Calculated properties

Q: What does SevenNet-0 (machine-learned potential) give for ReRu2Sb (I4/mmm) (remark: without LO-TO splitting)?
A: The top zone-centre optical mode is 117 cm-1.

Q: What does PET-OMat-S (machine-learned potential) give for Sc3As2S (P63/mmc)?
A: The elastic stiffness constant C$_{44}$ is 63.35 GPa, the polycrystalline Poisson's ratio ν (Hill average) is 0.247, the polycrystalline longitudinal elastic wave velocity v$_{l}$ is 5.957 km/s, the polycrystalline transverse sound velocity is 3.453 km/s and the θ$_{D}$ from elastic constants is 420.6 K.